Computed values

formula	space group	case	functional	remark	result
MgZnTeS	R3m	(11-20) face	r2SCAN+rVV10	-	E_surf 0.5 J/m²
brownmillerite Sr2ScGaO5	-	-	HSE06	-	ΔH_f -2.9 eV per atom
rutile manganese(II) fluoride	P42/mnm	temperature: 300	r2SCAN	-	proportion of heat-carrying phonon scattering due to four-phonon interactions in an r2SCAN BTE calculation at 300 K 16.0 %; phonon MFP at 50% of cumulative κ_L at 300 K from the Boltzmann transport equation with r2SCAN 10.8 nm
AgZn2GaS4	I-42m	-	r2SCAN	-	computed minimum direct band gap 2.04 eV
La2RhBr2	P-3m1	temperature: 300	r2SCAN+D4	without scattering by electrons; metallic, and in good metals electrons carry most of the heat; the lattice part leaves out scattering by electrons, so may be too high	r2SCAN Boltzmann-transport lattice thermal conductivity κ_l along the best-conducting direction at 300 K 1.80 W/m-K; isotopically pure average lattice thermal conductivity at 300 K (r2SCAN, BTE) 1.34 W/m-K; κ_ph,a (300 K, r2SCAN BTE) 1.80 W/m-K; phonon thermal conductivity along b at 300 K from r²SCAN Boltzmann transport calculations 1.80 W/m-K; lattice contribution to the c-axis thermal conductivity at 300 K from Boltzmann transport theory at the r2SCAN level 0.41 W/m-K
Y5AsS4	Immm	-	r2SCAN	-	shear modulus 52 GPa; elastic modulus (E) 133 GPa
LiZrGe	P4/nmm	-	r2SCAN+D4	-	bulk modulus 83 GPa
Li2HgSiSe4	I-42m	-	phonons at Γ and the response to a field (r2SCAN)	-	total (electronic + ionic) dielectric constant passed to AMSET 11.5; effective polar optical phonon energy 17 meV
Ba2MnCd2As2O2	I4/mmm	(116) face	r2SCAN	-	E_surf 0.7 J/m²
Ho2MgTiO6	P21/c	-	r2SCAN	-	volumetric mass density 7.43 g/cm^3; decomposition energy (negative if stable) -4 meV atom⁻¹
Ti2NbZn	Fm-3m	-	r2SCAN+rVV10	-	bulk modulus 118 GPa
PbZrO4	P2/c	bands: hse06, direction: fastest, kelvin: 300, field: 100, length: 50	ensemble Monte Carlo (on r2SCAN's valleys corrected by HSE06)	-	peak electron drift velocity 1.333 10⁷ cm/s; applied field needed to bring electrons to 90% of their highest drift velocity 400 kV/cm; electron drift velocity reduction from E_peak to 2E_peak 8 %; electron drift velocity at 100 kV/cm 0.67 10⁷ cm/s; mean electron energy ⟨E⟩ (F = 100 kV/cm) 0.053 eV; electron v_avg from x = 0 to 50 nm under an applied field of 100 kV/cm 0.64 10⁷ cm/s
inverse spinel nickel ferrite	Imma	-	r2SCAN+U with independent particles and r2SCAN+U's gap, where absorption reaches 1 per μm	by direct transitions alone, 0.71 eV above the indirect gap	photon energy at which the absorption coefficient reaches 1 μm⁻¹ 2.41 eV
BaNdAl3O7	Cmm2	-	r2SCAN	-	absolute ratio of negative- to positive-Grüneisen mode contributions to thermal expansion at 300 K, calculated with r²SCAN 0.00 %; α_V/3 at 300 K (r2SCAN, full QHA) 6.2 10⁻⁶/K; mean linear CTE (300–1000 K) mismatch with 5 × 10⁻⁶/K (r2SCAN) 2.33 10⁻⁶/K
stannite CuZn2InS4	I-42m	-	strained cells' levels (r2SCAN, without spin-orbit coupling)	-	hole deformation potential Ξ_h 1.2 eV
GdMgSn	I4/mmm	-	r2SCAN	-	volumetric mass density 6.38 g/cm^3; decomposition energy (negative if stable) -57 meV atom⁻¹; E_coh 3.65 eV per atom; total DOS at the Fermi energy 0.33 per eV per atom